Computed values

[r²SCAN+rVV10] hydroxylated m-HfO2(-111) slab with 2.3 singly coordinated and 2.3 bridge-bonded OH groups per nm² of surface, surface O atom (bonded to 3 Hf, and to Hf of the adsorbate; 1.3 Å below the adsorbate-free surface's top heavy atom) beside the adsorbed product of the step O-Hf(NEtMe)3* + H2O → O-Hf(NEtMe)2(OH)* + HNEtMe (earlier: Hf(NEtMe)4 binds at O-H and loses NEtMe as HNEtMe), coverage 0.76 × 10¹⁴ cm⁻² (remark: the product may have lower forms): smallest bonded O–Hf distance = 2.19 Å, O-Hf bond length (max) = 2.28 Å, oxygen–hafnium bond distance to the adsorbate = 2.18 Å